First-principles data

## one Rh atom on substrate-free monolayer 1H-MoTe2 with an isolated O_Te point defect in the top Te sublayer, at the global energy minimum
r2SCAN+rVV10 results
nearest-neighbor Rh–Te distance: 2.53 angstrom